Simulation summary

a-SiO2 with a free-OH surface coverage of 1.4 groups/nm², etch step (*O)SiF3 + HF(g) + NH3(g) → *OH + NH3(g) + SiF4(g) (HF breaking the last Si-O back bond, with NH3 as the proton's relay; once the site has reacted with 2 HF), initial coordination shell of the reacting Si: 3 F at 1.56, 1.57 and 1.58 Å plus 1 O at 1.59 Å, scissile bond 1.59 Å, supercell area 1.45 nm² by r2SCAN+rVV10 (remark: this method missed its lab check on barriers; a barrierless path may exist; a higher saddle may lie on the way; one patch of a glass that a learned potential made; one site of one small amorphous model; the product is barely a minimum; the saddle covers only a later part of the step; the saddle covers only part of the step; the surface is metastable, as it has a lower form) => reverse activation energy relative to the adsorbed products 0.01 eV
adsorbate-free InP(110), reaction CBr4(g) → CBr3* + Br* (dissociative adsorption; CBr3 goes to the P atom and Br to the In atom) at two top atoms that face each other across a trough (bare In and bare P), 1.47 nm² slab cell by RPBE//r2SCAN+rVV10 (remark: r2SCAN+rVV10 missed its lab check on barriers; its electronic state is in doubt; other bonds change too) => activation energy of the reverse reaction 1.54 eV
clean GaAs(111)B(2×2) slab, reaction SiH4(g) → SiH3* + H* (dissociative adsorption) at two atoms of one trimer (bare As and bare As), 1.66 nm² slab cell by r2SCAN+rVV10 (remark: this method missed its lab check on barriers; a lower path may exist; other bonds change too) => activation energy of the reverse reaction 0.49 eV
GaN(10-10) surface with one NH2 on every surface Ga atom and one H on every surface N atom, etch step *Ga + *NH + HF(g) + NH3(g) → *Ga-F + *NH-H + NH3(g) (HF splitting its H-F bond over Ga and NH, with NH3 as the proton's relay), periodic slab with a lateral area of 0.99 nm² by rev-vdW-DF2//r2SCAN+rVV10 (remark: not checked against measurements; a barrierless path may exist; a higher saddle may lie on the way; other bonds change too; the saddle covers only a later part of the step; the saddle covers only part of the step) => reverse energy barrier ΔE‡ relative to an intermediate 0.63 eV
Si(100)-(2×1), with one H on each dimer atom, reaction Si-H* + MnCp2 → Si-Mn(C5H5)* + CpH (ligand exchange on a hydrogen-ended surface), 1.18 nm² cell by HSE06-D3(BJ)//r2SCAN+rVV10 (remark: not checked against measurements; a higher saddle may lie on the way; a spin crossing wasn't calculated; its electronic state is in doubt; the path was followed in a higher electronic state; the saddle covers only a later part of the step; the saddle covers only part of the step) => reverse activation energy from the adsorbed products 1.40 eV
unmodified anatase TiO2(001), etch step CHF3(g) → CF2 (near the surface, with no covalent bond to it) + F (on 1 Ti) + H (on 1 O), with the surface's Ti-O parted (CHF3 breaking its C-F bond), lateral cell area of 1.28 nm² by RPBE//r2SCAN+rVV10 (remark: not checked against measurements; a higher saddle may lie on the way; other bonds change too; the saddle covers only a later part of the step; the saddle covers only part of the step; the surface is metastable, as it has a lower form) => activation energy of the reverse reaction 0.17 eV
OH-terminated α-Al2O3(0001) with a bridging-OH coverage of 15.3 per nm², reaction O-H* + VOCl3 → O-VOCl2* + HCl (first ligand exchange), 1.37 nm² slab cell by ωB97M-V//r2SCAN+rVV10 (remark: r2SCAN+rVV10 missed its lab check on barriers; a higher saddle may lie on the way; the saddle covers only a later part of the step; the saddle covers only part of the step) => reverse activation energy from the adsorbed products 0.35 eV
Si₂Ge≡Ge• centre near the SiO2/relaxed Si0.25Ge0.75(001) interface, 0.9 Å into the Si0.25Ge0.75 from interface 1, total charge 0, reaction: Ge-H + H′2 → Ge-H′ + HH′ by HISS (remark: one path at one site in one model; the products have a lower arrangement; the same calculation in HSE06 missed its lab check) => reverse reaction barrier 2.54 eV, reaction energy 0.69 eV